DFT results

- reaction Ni(CH2CHCH2)(Cp)* + H* → Ni(Cp)* + CH3CHCH2* on Al/Ni-terminated NiAl(110) precovered with 10.7 H per nm², 0.94 nm² cell: r²SCAN+rVV10//rev-vdW-DF2 (remark: the same calculation in rev-vdW-DF2 missed its lab check on clean surfaces' barriers; the path may rise further; only an estimate, as no saddle converged) E_a relative to separately adsorbed reactants 0.30 eV
- β-Si₃N₄, silicon-site phosphorus paired with silicon-site phosphorus (P_Si–P_Si), net spin 1 μB at charge -1 and 0 μB at charge -2: HSE06 hybrid DFT (remark: it has rearranged away from the named sites; one charge is never the lowest (negative U)) (-1/-2) charge transition level above the VBM 4.28 eV, (-1/-2) charge transition level below the CBM 1.49 eV
- an N vacancy near the interface of Si3N4 on the polar faces of GaN, 0.8 Å into the GaN from interface 2, the N face, (000-1), of GaN against Si3N4, at a site bonded to 3 Ga + 1 Si: HISS (remark: one site in one model; shallow levels aren't counted) equilibrium trap charge state with the Fermi level at E_v of GaN 1 e, most stable defect charge when the Fermi energy is at the bottom of the GaN conduction band -3 e
- interstitial O near the interface of SiO2 on the polar faces of Al0.25Ga0.75N, 0.5 Å into the amorphous SiO2 from interface 2, the N face, (000-1), of Al0.25Ga0.75N against SiO2, bonded to 2 Si at charge 0, bonded to 1 Ga + 1 Si at charge -2: HSE06 hybrid DFT (remark: one site in one model; its depth differs with its charge) net spin magnetic moment in charge state -2 0.00 μB, shortest bond distance from the O atom, to a neighbouring Si, charge state -2 1.615 Å, IAO atomic charge of O for the defect in charge state -2 -0.89 e
- Te diffusion in bulk Rh: r2SCAN meta-GGA (remark: this method missed its lab check) activation energy of diffusion, E_a, with any defect formation energy included 3.14 eV
- α-quartz GeO2 [P3121], vacancy of O next to interstitial H, charge -1: r2SCAN meta-GGA (remark: the vacancy's electrons may be shared out unevenly) Bader charge of one O atom 0.1 Å from the defect center -1.31 e, avg. Bader charge (2 Ge sites, 2.0 Å from defect center) 2.06 e, avg. Bader charge (2 O sites, 2.6 Å from defect center) -1.27 e, avg. Bader charge (2 O sites, 2.7 Å from defect center) -1.26 e, avg. Bader charge (2 Ge sites, 3.0 Å from defect center) 1.79 e, avg. Bader charge (2 O sites, 3.3 Å from defect center) -1.27 e
- o-HfO₂ [#29], hafnium-site strontium paired with oxygen-site carbon (Sr_Hf–C_O), charge -2, at a 4-fold site of O, C1 symmetry: PBEsol at r²SCAN's lattice bond length r(C–O) in the defect centre 1.567 Å
- amorphous In-Ga oxide (In:Ga = 1:1), In atom (with a share of the trapped electrons; neighbours O at 2.10, 2.13, 2.15 and 2.18 Å; nearest metal In at 2.93 Å; 1.54 Å from the defect) at an O vacancy with one H 3.7 Å away (charge -1; as H on metal; the missing O was bonded to 1 In and 2 Ga; the metals nearest to the vacant site are In at 1.5 Å, In at 2.0 Å, In at 2.4 Å, In at 3.3 Å and Ga at 3.3 Å): LAK on r²SCAN geometries (remark: such values missed their lab check, which had only other elements; a learned potential made the glass; it may ionize in a larger cell; metals trap two of the electrons, and in HSE06 such forms are almost never as stable as charge +1) ¹¹⁵In quadrupolar coupling constant C_Q 219 MHz, quadrupole asymmetry parameter η 0.76